Simulation summary

formula & symmetry & theory & computed band gap [eV] \\
\hline
Na₂KP & No. 59 & SOGGA11-X & 2.23 \\